crystal; case; theory; remark; result
Si0.5Ge0.5(100), with OH on each dimer's Si and H on its Ge, on alternate sides of the row; "O atom (in O3Ru; bonded to Ru) of reacted RuO4 (split into O2Ru (on Ge and Si), O (on Si) and O (on Ge and Si)), coverage 0.82 per nm²"; r2SCAN ΔSCF on r2SCAN+rVV10 geometries; "not checked against measurements; one random arrangement of the alloy; other products may be lower; less sure, as electrons probably drifted into a level that the hole pulls down"; "core-level O 1s binding-energy shift (relative to O bonded to Ru in gaseous RuO4) -4.64 eV; final-state (screening) part of the O 1s shift (relative to O bonded to Ru in gaseous RuO4) -2.99 eV"
amorphous In-Ga-Zn oxide (In:Ga:Zn = 5:1:3); "O atom (neighbours Ga at 1.82 Å (which has 4 O), Zn at 1.99 Å (4 O), In at 2.10 Å (5 O); 2.57 Å from the defect) at an O vacancy (charge +2; the missing O was bonded to 2 In and 1 Ga; nearest metals In at 1.4 Å, In at 2.5 Å, Zn at 2.9 Å, Ga at 3.0 Å and Zn at 3.3 Å)"; LAK ΔSCF on r2SCAN geometries; "not checked against measurements; a learned potential made the glass; includes a lasting rearrangement of the glass; without the cell's charged background, about 0.2 eV higher per unit of positive charge"; core-level O 1s binding-energy shift (relative to its element's mean in the defect-free film) 0.19 eV
(0001) face of wurtzite-structure ZnO after hydroxylation, carrying 5.6 OH bridges per nm²; "O atom (in ClHOSn; bonded to H and Sn, and to Zn of the surface; donating an H bond to O) of the adsorbed product of the step O-SnCl3* + H2O → O-SnCl2(OH)* + HCl (earlier: SnCl4 binds at O-H and loses Cl as HCl), coverage 0.92 per nm²"; HSE06 ΔSCF on r2SCAN+rVV10 geometries; "not checked against measurements; the slab has an unscreened polarization field; the product may have lower forms"; core-level O 1s binding-energy shift (relative to O bonded to 2 H in gaseous H2O) -5.51 eV
HfO₂ on (001) silicon; "O atom (bonded to 2 Si at 1.72 to 1.77 Å and 1 Hf at 2.49 Å; 2.3 Å from the defect's centre; 0.6 Å into the amorphous HfO2 from the interface) at an O vacancy (charge 0; 1.0 Å into the amorphous HfO2 from the interface) in a stack"; PBEsol ΔSCF on HSE06 geometries; "atoms' shifts narrowly missed their lab check; one small model of the interface"; "core-level O 1s binding-energy shift (relative to the same atom without the defect) -0.07 eV; initial-state part of the O 1s shift (relative to the same atom without the defect) 0.17 eV; final-state (screening) part of the O 1s shift (relative to the same atom without the defect) -0.24 eV"
amorphous oxide with a metal composition of In:Ga:Zn = 1:1:2; random atom, defect-free; LAK ΔSCF on r2SCAN geometries; "not checked against measurements; a learned potential made the glass"; "core-level O 1s binding-energy shift (relative to its element's mean in the defect-free film, mean over the 3 sites where it's bonded to 1 Ga and 3 Zn) -0.05 eV; core-level O 1s binding-energy shift (relative to its element's mean in the defect-free film, mean over the 5 sites where it's bonded to 2 In, 1 Ga and 1 Zn) 0.00 eV; core-level O 1s binding-energy shift (relative to its element's mean in the defect-free film, mean over the 6 sites where it's bonded to 2 In and 2 Zn) -0.11 eV; core-level O 1s binding-energy shift (relative to its element's mean in the defect-free film, mean over the 3 sites where it's bonded to 3 In and 1 Zn) -0.19 eV; core-level O 1s binding-energy shift (relative to its element's mean in the defect-free film, mean over the 6 sites where it's bonded to 1 In, 1 Ga and 2 Zn) 0.04 eV"
a-In-Ga-O (cation ratio In:Ga = 1:1); "O atom (of a hydroxyl; neighbours Ga at 2.15 Å (which has 5 O), In at 2.16 Å (5 O), In at 2.35 Å (6 O); H at 0.979 Å; 0.98 Å from the defect) at interstitial H (charge +1; as a hydroxyl; nearest metals Ga at 2.5 Å, In at 2.6 Å, In at 2.9 Å, Ga at 3.1 Å and Ga at 3.2 Å)"; LAK ΔSCF on r2SCAN geometries; "a learned potential made the glass; without the cell's charged background, about 0.2 eV higher per unit of positive charge"; core-level O 1s binding-energy shift (relative to its element's mean in the defect-free film) 1.46 eV
SiO2 on Si3N4; "O atom (bonded to 2 Si at 1.63 to 1.70 Å with an angle of 132°; 1.6 Å from the defect's centre; 0.7 Å into the amorphous Si3N4 from the interface) at a regular Si atom (as a self-trapping site) (charge -2; 1.0 Å into the amorphous Si3N4 from the interface) in a stack"; r2SCAN ΔSCF on HSE06 geometries; "atoms' shifts narrowly missed their lab check; one small model of the interface; a lower structure may be missing"; core-level O 1s binding-energy shift (relative to the same atom without the defect) -1.87 eV
amorphous Al2O3 on amorphous InGaZn4O7; "O atom (bonded to 2 Al at 1.78 to 1.92 Å and 2 Zn at 2.02 to 2.15 Å; 2.7 Å from the defect's centre; 0.2 Å into the amorphous Al2O3 from the interface) at an O vacancy with added F (charge +1; 2.1 Å into the amorphous Al2O3 from the interface) in a stack"; PBEsol ΔSCF on HSE06 geometries; "atoms' shifts narrowly missed their lab check; one small model of the interface"; "core-level O 1s binding-energy shift (relative to the same atom without the defect) 0.49 eV; initial-state part of the O 1s shift (relative to the same atom without the defect) 0.47 eV; final-state (screening) part of the O 1s shift (relative to the same atom without the defect) 0.02 eV"